We ran HSE06 on In on the Bi site (In_Bi) in Aurivillius-phase strontium bismuth tantalum oxide in Cmc2₁ and found that its d_min(In–O), q = 0 is 2.13 Å, its In off-site displacement, q = 0 is 0.27 Å, its d_min(In–O), q = -2 is 2.44 Å and its In off-site displacement, q = -2 is 0.34 Å.
We ran r²SCAN on In on the Si site (In_Si) in zirconium(IV) silicate in I4₁/amd (remark: this charge state isn't settled) and found that its d_min(In–O), q = -3 is 2.06 Å and its In off-site displacement, q = -3 is 0.72 Å.
When In on the Sn site (In_Sn) in tetragonal tin(II) oxide is calculated with DD-RSH-CAM (remark: this charge state isn't settled), the d_min(In–O), q = +1 is 2.27 Å, the In off-site displacement, q = +1 is 0.08 Å, the d_min(In–O), q = 0 is 2.31 Å and the In off-site displacement, q = 0 is 0.10 Å.